First-principles data

* monoclinic BaThP₂O₈ (space group C2/c): AM05 calculated largest gap near EF 5.281 eV, calculated HOMO-LUMO energy gap ΔEHL 5.281 eV
* monoclinic Cd₅STe₄ (space group Cm): MS1 calculated largest gap near EF 0.772 eV, calculated HOMO-LUMO energy gap ΔEHL 0.772 eV
* Cd4Zn2Se3Te3 (space group P3m1): DFT-HSE06 calculated largest gap near EF 1.166 eV, calculated HOMO-LUMO energy gap ΔEHL 1.166 eV
* orthorhombic strontium telluride (SrTe₂) (space group Pnma): GW (G0W0 from r2SCAN) calculated largest gap near EF 1.153 eV, calculated HOMO-LUMO energy gap ΔEHL 1.153 eV
* trigonal Hf₃S₅Te (space group P31m), neutral Te antisite on the S site (Te_{S}) (site 1 of 2), periodic cell with 27 atoms: BEEF-vdW calculated largest gap near EF 0.543 eV, calculated HOMO-LUMO energy gap ΔEHL 0.543 eV
* tetragonal cadmium indate (space group I4₁/amd), Mo dopant on a Cd site (Mo_{Cd}), 1 of 4 replaced: DFT-HSE06 (remark: doubtful: the moment doesn't fit the electron count, so bands are partly filled on this k-mesh) calculated largest gap near EF 1.872 eV, calculated HOMO-LUMO energy gap ΔEHL 0.000 eV, total spin magnetic moment of the cell 2.25 Bohr magnetons, largest atomic spin magnetic moment 1.766 Bohr magnetons
* calcium metagermanate wollastonite (space group P-1), S dopant on an O site (S_{O}) (site 8 of 9), 1 of 18 replaced: DFT-PBEsol calculated largest gap near EF 3.325 eV, calculated HOMO-LUMO energy gap ΔEHL 3.325 eV
* triclinic Cs₂Ba₃Cu₂Sb₂S₁₀ (space group P-1), Sn dopant on a Sb site (Sn_{Sb}), 1 of 4 replaced: DFT-HSE06 calculated largest gap near EF 1.808 eV, calculated HOMO-LUMO energy gap ΔEHL 0.387 eV, total spin magnetic moment of the cell 1 Bohr magnetons, largest atomic spin magnetic moment 0.176 Bohr magnetons
* orthorhombic CsHO (space group Pnma): DFT-r2SCAN calculated largest gap near EF 4.534 eV, calculated HOMO-LUMO energy gap ΔEHL 4.534 eV
* rhombohedral GeAs₂Te₄ (space group R-3m): DFT-HSE06 calculated largest gap near EF 0.543 eV, calculated HOMO-LUMO energy gap ΔEHL 0.543 eV
* triclinic Ga₂AlPSb₂ (space group P1): M06-SX calculated largest gap near EF 0.968 eV, calculated HOMO-LUMO energy gap ΔEHL 0.968 eV
* monoclinic beryllium lead zinc sulfide (BePbZn₆S₈) (space group Cm), neutral S monovacancy (V_{S}) (site 2 of 8), periodic cell with 32 atoms: PBE0 calculated largest gap near EF 2.532 eV, calculated HOMO-LUMO energy gap ΔEHL 2.532 eV
* monoclinic cadmium mercury zinc telluride (Cd₂HgZnTe₄) (space group Pm), Bi dopant on a Hg site (Bi_{Hg}), 1 of 4 replaced: DFT-HSE06 calculated largest gap near EF 1.413 eV, calculated HOMO-LUMO energy gap ΔEHL 0.000 eV
* Mo4S2Se5Te (space group Pm), V substituting for Mo (next to 2 S, 3 Se and 1 Te), 1 in 16: HSE06+D3(BJ) calculated largest gap near EF 0.837 eV, calculated HOMO-LUMO energy gap ΔEHL 0.000 eV
* CrV2MoO6 (space group R3): DFT-HSE06 (remark: not the ground state; doubtful) calculated largest gap near EF 1.705 eV, calculated HOMO-LUMO energy gap ΔEHL 1.705 eV, largest atomic spin magnetic moment 2.792 Bohr magnetons
* rhombohedral cadmium mercury selenide (Cd₂HgSe₃) (space group R3): DD-PBE0+SOC calculated largest gap near EF 0.610 eV, calculated HOMO-LUMO energy gap ΔEHL 0.610 eV
* monoclinic Pb₃S₂Se (space group Cm), P dopant on a Se site (P_{Se}) (site 2 of 2), 1 of 6 replaced: DFT-r2SCAN calculated largest gap near EF 0.583 eV, calculated HOMO-LUMO energy gap ΔEHL 0.000 eV
* Ga4P3As (space group Cc), neutral O interstitial, 32-atom cell: DFT-HSE06 calculated largest gap near EF 1.854 eV, calculated HOMO-LUMO energy gap ΔEHL 1.854 eV [measured: GaP0.75As0.25 (alloy, F-43m): band gap 2.12 eV (300 K, indirect, single-crystal epitaxial film, optical measurement)]
* cubic cadmium selenide (space group F-43m), Ca dopant on a Cd site (Ca_{Cd}), 1 of 16 replaced: DFT-HSE06 calculated largest gap near EF 1.622 eV, calculated HOMO-LUMO energy gap ΔEHL 1.622 eV [measured: undoped CdSe (sphalerite, F-43m): band gap 1.7 eV (300 K, direct)]
* monoclinic In₅GaP₅As (space group Cm), Zn dopant on an In site (Zn_{In}) (site 1 of 5), 1 of 15 replaced: DFT-HSE06 calculated largest gap near EF 1.218 eV, calculated HOMO-LUMO energy gap ΔEHL 0.000 eV
* Cs2LiMnH6 (space group P-3m1), O substituting for H, 5.56% O: TASK calculated largest gap near EF 1.933 eV, calculated HOMO-LUMO energy gap ΔEHL 0.000 eV
* calcite-type iron borate, neutral O monovacancy (V_{O}), periodic cell with 40 atoms: r2SCAN50 (remark: doubtful) calculated largest gap near EF 4.667 eV
* SnB2TiO6 (space group R-3), neutral O vacancy, 40-atom cell: DFT-PBEsol (remark: doubtful) calculated largest gap near EF 0.960 eV
* monoclinic magnesium zirconium oxide (Mg₂Zr₃O₈) (space group C2/m): DFT-HSE06 calculated largest gap near EF 5.465 eV, calculated HOMO-LUMO energy gap ΔEHL 5.465 eV